Calculated properties

r²SCAN gives the Ir-Cu-Zn compound IrCu4Zn3 (space group Immm) a resistivity times mean free path along worst axis of 14.0 ×10⁻¹⁶ Ω m².

r2SCAN shifted to the HSE06 gap+SOC gives the Ba-Ca-Pb compound BaCaPb (space group Pnma) a refractive index at 589 nm (along a) of 3.64, a refractive index at 589 nm (along b) of 3.31 and a refractive index at 589 nm (along c) of 3.93.

r²SCAN predicts that Mn2LaSi2C (space group P4/mmm) (remark: metallic, and in good metals electrons carry most of the heat) has a bulk over shear modulus of 1.25, a longitudinal sound speed of 6.32 km/s, a transverse sound speed of 3.93 km/s, a mean sound speed of 4.34 km/s, a Debye temperature of 522 K and a minimum lattice thermal conductivity of 1.3 W/(m K).

r2SCAN+U+rVV10 gives Cu3Zn(OH)6Cl2 (space group P-3m1) a field gradient Vzz (H) of 3.88 ×10²¹ V/m², a field gradient's asymmetry (H) of 0.00, a quadrupole coupling size (H) of 0.268 MHz, a highest NQR line (H) of 0.201 MHz, a field gradient Vzz (Cl) of 3.47 ×10²¹ V/m² and a field gradient's asymmetry (Cl) of 0.00.